Q: What does LDA give for CaLuSi2 (Amm2)?
A: The density of states within about 0.2 eV of the Fermi level is 0.522 states/eV per atom and the mean Fermi velocity is 3.995 10⁵ m/s.

Task: estimate the BEEF-vdW result for Pd6InGe (I4/mmm) (lattice fixed to that of Au6InGe).
Answer: density of states within about 0.2 eV of the Fermi level 0.684 states/eV per atom

Task: estimate the OFR2 result for AlW8 (I4/mmm).
Answer: density of states within about 0.2 eV of the Fermi level 0.537 states/eV per atom

Q: What does r²SCAN give for LuCuO3 (R-3c)?
A: The density of states within about 0.2 eV of the Fermi level is 0.229 states/eV per atom.

Q: What does r²SCAN give for Zr4Si2CN (P-3m1) (lattice fixed to that of Ti4Si2CN)?
A: The density of states within about 0.2 eV of the Fermi level is 0.294 states/eV per atom, the shear modulus (Hill average) is 158.6 GPa, the Young's modulus (Hill average) is 418.1 GPa, the elastic constant C11 is 503.3 GPa, the elastic constant C12 is 272.5 GPa and the elastic constant C13 is 332.3 GPa.

Task: estimate the GGA-PBEsol result for IrSb (Fm-3m).
Answer: density of states within about 0.2 eV of the Fermi level 0.541 states/eV per atom, mean Fermi velocity 7.397 10⁵ m/s, shear modulus (Hill average) 42.95 GPa, Young's modulus (Hill average) 118.7 GPa, energy relative to the P63/mmc structure 397.6 meV/atom and Poisson's ratio (Hill average) 0.382

Q: What does v2-sregTM give for V2MoNi (P4/mmm) (under 1.5 GPa pressure)?
A: The density of states within about 0.2 eV of the Fermi level is 1.269 states/eV per atom.

Q: What does GGA-PBEsol give for Lu2InSi2 (Immm)?
A: The density of states within about 0.2 eV of the Fermi level is 0.429 states/eV per atom.